Computed values

compound, system, theory, remark, result
wurtzite-structure GaN with 16.7% of its cation sites occupied by Y, "(0001) growth plane, +3% biaxial strain, disorder represented by a single quasi-random Ga40Y8N48 supercell", PBEsol, the same calculation in r2SCAN+rVV10 missed its lab check, ε∞ (E ⊥ c) 6.53; ion-clamped dielectric constant parallel to c 6.54
LaScO3 (perovskite), "(001) film, +2% epitaxial strain, P21/m structure", r2SCAN+rVV10, not checked against measurements, relative contribution of O orbitals to the VB edge 0.95; Sc contribution to the conduction band minimum 0.59; La contribution to the conduction band minimum 0.37